Computed values

As measured, Ti2O3 (R-3c) has a density of 4.6 g/cm³ (hexagonal, theoretical density). When corundum-type dititanium trioxide [R$\bar{3}$c] is calculated with hybrid DFT (HSE06), the D$_{calc}$ is 4.63 g/cm^3.
We ran DFT (r2SCAN) on VO(AsO4) [P4/n] and found that its D$_{calc}$ is 4.09 g/cm^3, its formation energy with respect to competing phases is 6 meV atom⁻¹ and its cohesive energy of the solid is 4.97 eV per atom.
Experimentally, La3Al (Pm-3m) has a density of 5.576 g/cm³ (cubic, X-ray density). We ran r2SCAN+rVV10 on La$_{3}$Al [Pm$\bar{3}$m] and found that its D$_{calc}$ is 6.06 g/cm^3, its formation energy with respect to competing phases is 38 meV atom⁻¹, its cohesive energy of the solid is 4.33 eV per atom and its Fermi-level density of states is 1.41 per eV per atom.
When SrPdP [P2$_{1}$/c] is calculated with DFT (r2SCAN), the D$_{calc}$ is 5.35 g/cm^3 and the cohesive energy of the solid is 4.14 eV per atom.
We ran r2SCAN+rVV10 on BaAuH [P6$_{3}$/mmc] and found that its D$_{calc}$ is 8.38 g/cm^3, its formation energy with respect to competing phases is 150 meV atom⁻¹, its cohesive energy of the solid is 3.36 eV per atom and its Fermi-level density of states is 0.26 per eV per atom.
When ScGa$_{2}$ [P6/mmm] is calculated with DFT (r2SCAN), the D$_{calc}$ is 5.83 g/cm^3, the cohesive energy of the solid is 3.84 eV per atom and the Fermi-level density of states is 0.361 per eV per atom.
When La3Cu4Zn4 [Immm] is calculated with DFT (r2SCAN), the D$_{calc}$ is 7.21 g/cm^3, the cohesive energy of the solid is 3.27 eV per atom and the Fermi-level density of states is 0.644 per eV per atom.
We ran r2SCAN+rVV10 on Pt$_{4}$H [Pm$\bar{3}$m] and found that its D$_{calc}$ is 20.45 g/cm^3, its cohesive energy of the solid is 5.22 eV per atom and its Fermi-level density of states is 1.165 per eV per atom.
When Tl$_{3}$NbS$_{4}$ [I$\bar{4}$3m] is calculated with r2SCAN+rVV10, the D$_{calc}$ is 6.22 g/cm^3, the formation energy with respect to competing phases is -38 meV atom⁻¹ and the cohesive energy of the solid is 4.04 eV per atom.
Measurements on TlCdCl3 (phase not stated) find a density of 5.31 g/cm³. When TlCdCl3 [Cmcm] is calculated with r2SCAN+rVV10, the D$_{calc}$ is 5.45 g/cm^3, the formation energy with respect to competing phases is 7 meV atom⁻¹ and the cohesive energy of the solid is 2.90 eV per atom.
When Ag3PO4 (P-43n) is measured, the density is 6.37 g/cm³. When trisilver phosphate [C2/c] is calculated with DFT (r2SCAN), the D$_{calc}$ is 6.28 g/cm^3 and the cohesive energy of the solid is 4.15 eV per atom.
When Cs$_{3}$TlV$_{2}$O$_{6}$F$_{2}$ [P$\bar{3}$m1] is calculated with BEEF-vdW, the D$_{calc}$ is 4.21 g/cm^3.